Ge substituting for Te in B8 magnesium telluride (doped with 2.78% germanium) was studied in r2SCAN, where its lattice constant a equals 4.209 Å, its lattice constant c equals 6.841 Å, its mean distance from the doped site to its 6 nearest neighbours equals 2.896 Å and its change in volume per atom equals -0.289 %. Within r2SCAN, Ti substituting for W (next to 6 V and 2 W) in V3W5 [Im-3m] (1 in every 20 substituted) is found to have a lattice constant a of 6.193 Å, a mean distance from the doped site to its 8 nearest neighbours of 2.705 Å and a change in volume per atom of 0.090 %. Pb substituting for In in ScInMnSe3 [Cmcm] (1 in every 6 substituted) was studied in PBEsol (remark: not the ground state), where its lattice constant a equals 3.873 Å, its lattice constant b equals 13.47 Å, its lattice constant c equals 10.34 Å, its mean distance from the doped site to its 10 nearest neighbours equals 3.246 Å and its change in volume per atom equals 0.326 %. Within r2SCAN, Ga substituting for Sn (site 2 of 2) in MgSn4Se5 [C2/m] (1 in every 12 substituted) is found to have a lattice constant a of 7.175 Å, a lattice constant b of 4.143 Å, a lattice constant c of 17.63 Å and a change in volume per atom of -0.467 %. Within r2SCAN, Li substituting for In in α′-Ag3In [Pm-3m] (1 in every 8 substituted) is found to have a lattice constant a of 4.171 Å, a mean distance from the doped site to its 12 nearest neighbours of 2.914 Å and a change in volume per atom of -1.030 %. Ti substituting for Al in InAlO2 [R-3m] (1 in every 7 substituted) was studied in r2SCAN, where its lattice constant a equals 2.917 Å, its lattice constant c equals 19.82 Å, its mean distance from the doped site to its 6 nearest neighbours equals 1.978 Å and its change in volume per atom equals 3.842 %. Nb substituting for Ta (12-fold site) in Ta3B2 [P4/mbm] (1 in every 24 substituted) was studied in r2SCAN, where its lattice constant a equals 6.184 Å, its lattice constant c equals 3.285 Å, its mean distance from the doped site to its 12 nearest neighbours equals 2.711 Å and its change in volume per atom equals 0.019 %. Within r2SCAN, Pd14ZnAs [Amm2] is found to have a lattice constant a of 8.922 Å, a lattice constant b of 5.787 Å and a lattice constant c of 9.235 Å. Within HSE06, Te substituting for Ga in rhombohedral perovskite lanthanum gallate (1 in every 6 substituted) is found to have a lattice constant a of 5.533 Å, a lattice constant c of 14.16 Å, a mean distance from the doped site to its 6 nearest neighbours of 2.285 Å and a change in volume per atom of 6.025 %. Within r2SCAN, FrPbF3 [R3c] is found to have a lattice constant a of 6.912 Å and a lattice constant c of 16.40 Å. Mg substituting for Bi (site 1 of 2) in rhombohedral barium bismuthate (1 in every 6 substituted) was studied in r2SCAN, where its lattice constant a equals 6.056 Å, its lattice constant c equals 14.84 Å, its mean distance from the doped site to its 6 nearest neighbours equals 2.140 Å and its change in volume per atom equals -5.252 %. PtPd2Al [Fmmm] was studied in r2SCAN, where its lattice constant a equals 7.596 Å, its lattice constant b equals 7.688 Å and its lattice constant c equals 8.018 Å. Within r2SCAN, Zr2Ta2MoC5 [Imm2] is found to have a lattice constant a of 3.202 Å, a lattice constant b of 4.535 Å and a lattice constant c of 16.03 Å. Within HSE06, Mg substituting for Si (site 1 of 2) in alpha-silicon nitride [P31c] (1 in every 12 substituted) is found to have a lattice constant a of 7.835 Å, a lattice constant c of 5.676 Å, a mean distance from the doped site to its 4 nearest neighbours of 1.968 Å and a change in volume per atom of 3.389 %. Within r2SCAN, Ga substituting for Ti in ordered inverse spinel zinc orthotitanate (1 in every 4 substituted) is found to have a lattice constant a of 5.944 Å, a lattice constant c of 8.486 Å, a mean distance from the doped site to its 6 nearest neighbours of 1.987 Å and a change in volume per atom of -0.587 %. RaBiO2I [Cmcm] was studied in PBEsol, where its lattice constant a equals 6.153 Å, its lattice constant b equals 14.31 Å, its lattice constant c equals 5.874 Å, its density equals 7.627 g/cm³, its mean distance to the nearest neighbour equals 2.595 Å and its shortest distance between two atoms equals 2.221 Å.